compound; symmetry; system; experiment; theory; remark; result
Ti6C3N2; No. 12; -; -; DFT-PBEsol; -; "softest optical mode frequency at q = 0 (negative if unstable) 265.0 1/cm; λe-ph 0.281; electronic mean free path at T = 300 K 8.715 nm"
AgH4MoNO4; No. 82; -; -; PET-OMAD-S+D3(BJ) (machine-learned potential); -; softest optical mode frequency at q = 0 (negative if unstable) -175.6 1/cm
3R-niobium diselenide; -; -; -; r²SCAN+D3(BJ); -; softest optical mode frequency at q = 0 (negative if unstable) 134.4 1/cm
Al4CoRu2; No. 166; +2% uniaxial strain along [11-20], other dimensions held; -; PET-OMat-S (machine-learned potential); -; softest optical mode frequency at q = 0 (negative if unstable) 85.99 1/cm
PbRbSbCl6; No. 149; at 0.5 GPa; -; DFT-PBEsol; -; "softest optical mode frequency at q = 0 (negative if unstable) -26.58 1/cm; average high-frequency dielectric constant 3.409; isotropically averaged refractive index n(λ → ∞) 1.846; Δn (ne − no) -0.189"
CdCu2SiSe3Te; No. 8; -; -; DFT-HSE06; -; softest optical mode frequency at q = 0 (negative if unstable) 46.95 1/cm
Ba2Ca2InGa3Al4; I4mm; -; -; PET-OMat-S (machine-learned potential); -; softest optical mode frequency at q = 0 (negative if unstable) 49.78 1/cm
ordered W0.25Mo0.75Se2; No. 187; +0.75% uniaxial strain along [11-20]; -; GFN1-xTB (tight binding); doubtful: it relaxed to a cell whose proportions differ from the given one's by over 8%; softest optical mode frequency at q = 0 (negative if unstable) 11.79 1/cm
GeSi8C; No. 160; on the lattice of SnSi8C; -; DFT-PBEsol; -; softest optical mode frequency at q = 0 (negative if unstable) 71.52 1/cm
PbSi2; P2/m; -; -; DFT-r2SCAN; "metallic, and in good metals electrons carry most of the heat; the lattice part leaves out scattering by electrons, so may be too high"; "softest optical mode frequency at q = 0 (negative if unstable) 32.37 1/cm; lattice thermal conductivity at 300 K, averaged over x, y and z 6.419 W/(m·K); lattice thermal conductivity (κxx + κyy + κzz)/3 at 300 K with one isotope per element 6.511 W/(m·K)"
ordered Ga0.5Al0.5P; No. 26; -; -; DFT-PBEsol; -; "softest optical mode frequency at q = 0 (negative if unstable) 73.46 1/cm; lattice thermal conductivity at 300 K, averaged over x, y and z 42.46 W/(m·K); lattice thermal conductivity (κxx + κyy + κzz)/3 at 300 K with one isotope per element 43.27 W/(m·K)"
GaAlIn2NAs3; No. 8; -; -; SevenNet-0+D3(BJ) (machine-learned potential); -; softest optical mode frequency at q = 0 (negative if unstable) 53.59 1/cm
Mg3BeTe4; No. 8; -1% uniaxial strain along [010]; -; DFT-r2SCAN; -; "softest optical mode frequency at q = 0 (negative if unstable) 42.54 1/cm; average high-frequency dielectric constant 5.446; isotropically averaged refractive index n(λ → ∞) 2.334"
PtIrWV; No. 47; -; -; PET-OMat-S (machine-learned potential); -; softest optical mode frequency at q = 0 (negative if unstable) 66.95 1/cm
InNaSiO4; No. 82; -; -; SevenNet-l3i5+D3(BJ) (machine-learned potential); -; softest optical mode frequency at q = 0 (negative if unstable) 132.5 1/cm
BaSb2Te4; No. 166; -; -; DFT (LDA); -; softest optical mode frequency at q = 0 (negative if unstable) 39.11 1/cm
MnSnO3 (manganese metastannate); No. 148; on the lattice of MgSnO3; -; DFT-PBEsol; -; softest optical mode frequency at q = 0 (negative if unstable) 133.0 1/cm
F (fluorine); No. 12; at 4.5 GPa; -; r²SCAN+D3(BJ); -; softest optical mode frequency at q = 0 (negative if unstable) 133.7 1/cm
MnNbPt2; P4/mmm; -; -; DFT-HSE06; -; softest optical mode frequency at q = 0 (negative if unstable) 93.20 1/cm
NiPt2Fe; No. 123; -1.5% uniaxial strain along [001]; -; DFT-HSE06; -; softest optical mode frequency at q = 0 (negative if unstable) 107.5 1/cm
TiRh4Al3; P4/mmm; -; -; DFT-PBEsol; -; "softest optical mode frequency at q = 0 (negative if unstable) 133.1 1/cm; phonon resistivity ρph perpendicular to c at T = 300 K 19.86 μΩ cm; phonon-induced electrical resistivity in the c direction at 300 K 16.99 μΩ cm; λe-ph 0.292; electronic mean free path at T = 300 K 10.76 nm"
brookite (titanium dioxide); -; -1.6% uniaxial strain along [001]; "unstrained TiO2 (brookite, Pbca): refractive index = 2.583 (single crystal, lower of two listed indices); unstrained TiO2 (rutile, P42/mnm): electronic permittivity = 7.37 (weighted mean over directions)"; DFT-PBEsol; -; "softest optical mode frequency at q = 0 (negative if unstable) 120.6 1/cm; average high-frequency dielectric constant 7.106; isotropically averaged refractive index n(λ → ∞) 2.666"
CuIr2W; No. 139; -; -; MACE-MPA-0 (machine-learned potential); -; softest optical mode frequency at q = 0 (negative if unstable) 115.3 1/cm
MgPbSn2Te4; P2/m; +3% biaxial strain in the (001) plane; -; DFT-PBEsol; -; softest optical mode frequency at q = 0 (negative if unstable) 27.79 1/cm
InGa4AlAs6; P3m1; -; -; DFT-PBEsol; -; "softest optical mode frequency at q = 0 (negative if unstable) 32.12 1/cm; lattice thermal conductivity at 300 K, averaged over x, y and z 16.44 W/(m·K); basal-plane (⊥ c) lattice thermal conductivity at T = 300 K 19.26 W/(m·K); lattice thermal conductivity (κxx + κyy + κzz)/3 at 300 K with one isotope per element 16.60 W/(m·K)"
PbSnGe4S2Te4; No. 8; +1.5% biaxial strain in the (001) plane; -; DFT-HSE06; -; softest optical mode frequency at q = 0 (negative if unstable) 39.57 1/cm
Cd2Hg2ZnTe5; Cm; -; -; DFT-PBEsol; -; softest optical mode frequency at q = 0 (negative if unstable) 22.50 1/cm
InPbSb2; R-3m; -; -; AM05; -; softest optical mode frequency at q = 0 (negative if unstable) 69.16 1/cm
CdGa2O4 (cadmium gallate); No. 111; -1.2% biaxial strain in the (001) plane; -; DFT-r2SCAN; -; "softest optical mode frequency at q = 0 (negative if unstable) 84.37 1/cm; average high-frequency dielectric constant 3.577; isotropically averaged refractive index n(λ → ∞) 1.891"
NbOCl2Br; C2/m; -; -; r²SCAN+D3(BJ); -; softest optical mode frequency at q = 0 (negative if unstable) -131.4 1/cm
α-tin monoselenide; No. 62; -1.6% uniaxial strain along [100]; -; rVV10; -; softest optical mode frequency at q = 0 (negative if unstable) 27.81 1/cm
In4YAs5; No. 119; -; -; PET-OMat-S (machine-learned potential); -; softest optical mode frequency at q = 0 (negative if unstable) 27.90 1/cm